Calculated properties

the reaction RuCl2(CO)3* + SiH3* → RuCl(CO)3* + SiH3Cl* on Ru(0001); optB88-vdW//rev-vdW-DF2 (remark: the same calculation in rev-vdW-DF2 missed its lab check; only an estimate, as no saddle converged; a reactant or product has no intact minimum); activation barrier from the separately adsorbed reactants: 0.93 eV
conversion of adsorbed CH3CH2C(O)CCCHCHCH and adsorbed oxygen into adsorbed CH3CH2C(O)CCCHCHC and adsorbed OH on Mo(321); optB88-vdW//rev-vdW-DF2 (remark: the same calculation in rev-vdW-DF2 missed its lab check); activation barrier from the separately adsorbed reactants: 1.43 eV